First-principles data

binary-encounter-Bethe (BEB) theory on G0W0 levels//ωB97X-D3(BJ) gives gaseous MnMe(CO)3 (name: tricarbonyl(methyl)manganese) (remark: not checked against measurements; a ground state's spin is unsure) a peak total electron-impact ionization cross section of 16.5 Å² and an electron energy at the peak of the ionization cross section of 90 eV.
binary-encounter-Bethe (BEB) theory on Hartree-Fock orbitals with an ωB97M-V threshold gives gaseous Co(acac)(C2H4) (name: (acetylacetonato)(ethylene)cobalt) (remark: not checked against measurements) a peak total electron-impact ionization cross section of 21.2 Å² and an electron energy at the peak of the ionization cross section of 88 eV.
binary-encounter-Bethe (BEB) theory on Hartree-Fock orbitals with an ωB97M-V threshold predicts that gaseous Ga(PH3) (name: (phosphine)gallium) (remark: this method missed its lab check) has a peak total electron-impact ionization cross section of 9.52 Å².
binary-encounter-Bethe (BEB) theory on G0W0 levels//ωB97X-D3(BJ) predicts that gaseous RhMe3 (name: trimethylrhodium) (remark: not checked against measurements) has a peak total electron-impact ionization cross section of 18.1 Å² and an electron energy at the peak of the ionization cross section of 70 eV.
binary-encounter-Bethe (BEB) theory on Hartree-Fock orbitals with an ωB97M-V threshold gives gaseous SnCl3(NHMe) (name: trichloro(methylamido)tin) (remark: this method missed its lab check) a peak total electron-impact ionization cross section of 16.9 Å².
binary-encounter-Bethe (BEB) theory on G0W0 levels//ωB97X-D3(BJ) predicts that gaseous CuCp2 (name: bis(cyclopentadienyl)copper) (remark: not checked against measurements) has a peak total electron-impact ionization cross section of 27.8 Å² and an electron energy at the peak of the ionization cross section of 77 eV.
binary-encounter-Bethe (BEB) theory on G0W0 levels//ωB97X-D3(BJ) predicts that gaseous ScS (name: scandium monosulfide) (remark: not checked against measurements) has a peak total electron-impact ionization cross section of 10.1 Å² and an electron energy at the peak of the ionization cross section of 52 eV.
binary-encounter-Bethe (BEB) theory on Hartree-Fock orbitals with an ωB97M-V threshold predicts that gaseous GaCpMe (name: (cyclopentadienyl)(methyl)gallium) (remark: this method missed its lab check) has a peak total electron-impact ionization cross section of 17.3 Å².
binary-encounter-Bethe (BEB) theory on Hartree-Fock orbitals with an ωB97M-V threshold predicts that gaseous Ga(NCO)3 (name: tris(isocyanato)gallium) (remark: this method missed its lab check) has a peak total electron-impact ionization cross section of 13.8 Å².
binary-encounter-Bethe (BEB) theory on G0W0 levels//ωB97X-D3(BJ) gives gaseous PF4 (name: phosphorus tetrafluoride) (remark: this method missed its lab check) a peak total electron-impact ionization cross section of 7.07 Å².
binary-encounter-Bethe (BEB) theory on Hartree-Fock orbitals with an ωB97M-V threshold predicts that gaseous BMe2Ph (name: dimethyl(phenyl)borane) (remark: this method missed its lab check) has a peak total electron-impact ionization cross section of 20.1 Å².
binary-encounter-Bethe (BEB) theory on G0W0 levels//ωB97X-D3(BJ) gives gaseous SF5 (name: sulfur pentafluoride) (remark: this method missed its lab check) a peak total electron-impact ionization cross section of 8.40 Å².
binary-encounter-Bethe (BEB) theory on G0W0 levels//ωB97X-D3(BJ) predicts that gaseous Sn(CF3) (name: (trifluoromethyl)tin) (remark: this method missed its lab check) has a peak total electron-impact ionization cross section of 9.16 Å².
binary-encounter-Bethe (BEB) theory on Hartree-Fock orbitals with an ωB97M-V threshold gives gaseous MoF5(NiPr2) (name: (diisopropylamido)pentafluoromolybdenum) (remark: not checked against measurements) a peak total electron-impact ionization cross section of 23.4 Å² and an electron energy at the peak of the ionization cross section of 96 eV.
binary-encounter-Bethe (BEB) theory on G0W0 levels//ωB97X-D3(BJ) predicts that gaseous MoHF5 (name: pentafluorohydridomolybdenum) (remark: not checked against measurements) has a peak total electron-impact ionization cross section of 10.4 Å² and an electron energy at the peak of the ionization cross section of 114 eV.
binary-encounter-Bethe (BEB) theory on G0W0 levels//ωB97X-D3(BJ) predicts that gaseous Pb(OH) (name: hydroxolead) (remark: this method missed its lab check; too low, as an outer core shell is left out) has a peak total electron-impact ionization cross section of 6.91 Å².
binary-encounter-Bethe (BEB) theory on G0W0 levels//ωB97X-D3(BJ) predicts that gaseous Si(OH)2(OEt) (name: ethoxodihydroxosilicon) (remark: this method missed its lab check) has a peak total electron-impact ionization cross section of 14.4 Å².
binary-encounter-Bethe (BEB) theory on G0W0 levels//ωB97X-D3(BJ) gives gaseous RuF (name: ruthenium monofluoride) (remark: not checked against measurements) a peak total electron-impact ionization cross section of 8.51 Å² and an electron energy at the peak of the ionization cross section of 82 eV.
binary-encounter-Bethe (BEB) theory on G0W0 levels//ωB97X-D3(BJ) predicts that gaseous GeMe(NH2)3 (name: triamino(methyl)germane) (remark: this method missed its lab check) has a peak total electron-impact ionization cross section of 15.2 Å².
binary-encounter-Bethe (BEB) theory on Hartree-Fock orbitals with an ωB97M-V threshold gives gaseous Cd(OH)2 (name: dihydroxocadmium) (remark: this method missed its lab check) a peak total electron-impact ionization cross section of 7.99 Å².
binary-encounter-Bethe (BEB) theory on G0W0 levels//ωB97X-D3(BJ) gives gaseous BI2 (name: boron diiodide) (remark: this method missed its lab check) a peak total electron-impact ionization cross section of 13.0 Å².
binary-encounter-Bethe (BEB) theory on G0W0 levels//ωB97X-D3(BJ) gives gaseous RhF (name: rhodium monofluoride) (remark: not checked against measurements) a peak total electron-impact ionization cross section of 8.26 Å² and an electron energy at the peak of the ionization cross section of 85 eV.
binary-encounter-Bethe (BEB) theory on G0W0 levels//ωB97X-D3(BJ) gives gaseous MgCp(SiMe3) (name: (cyclopentadienyl)(trimethylsilyl)magnesium) (remark: this method missed its lab check) a peak total electron-impact ionization cross section of 29.0 Å².
binary-encounter-Bethe (BEB) theory on G0W0 levels//ωB97X-D3(BJ) gives gaseous TeH(NEtMe) (name: (ethylmethylamido)hydridotellurium) (remark: this method missed its lab check) a peak total electron-impact ionization cross section of 17.4 Å².